Simulation summary

Formula, Symmetry, Case, Functional, Result
Ag2NiAlF7, Imma, -, r²SCAN+U, NN Al–F separation 1.80 Å; NN Ni–F separation 1.99 Å; NN Ag–F separation 2.37 Å
SrMgPt, Pnma, -, DFT-r2SCAN, one-dimensional r.m.s. amplitude of vibration of strontium atoms at 0 K 0.044 Å; one-dimensional r.m.s. amplitude of vibration of magnesium atoms at 0 K 0.060 Å; one-dimensional r.m.s. amplitude of vibration of platinum atoms at 0 K 0.037 Å
BaP4Te2, Pnma, -, DFT-r2SCAN, Fröhlich α for holes 0.96; electron polaron coupling constant α 0.86
Pd3P2Se6S2, P-3m1, at 300 K, r²SCAN+rVV10, a-axis lattice thermal conductivity 1.8 W/m-K; lattice contribution to the b-axis thermal conductivity 1.8 W/m-K; lattice thermal conductivity along the c axis 1.4 W/m-K